Calculated properties

An O atom (bonded to 1 In, 1 Ga and 2 Zn at 1.87 to 2.21 Å) in underdense amorphous InGaZnO$_{4}$ of density 5.24 g/cm³ (defect-free, quenched sample 2) was studied in HSE06 on r2SCAN geometries (remark: such values missed their lab check; a learned potential made the glass), where its C_Q(¹⁷O) equals 3.38 MHz.